Simulation summary

- Li$_{5}$Ni$_{2}$H$_{13}$ (P4/m, No. 83): r²SCAN calculated energy gap 2.0 eV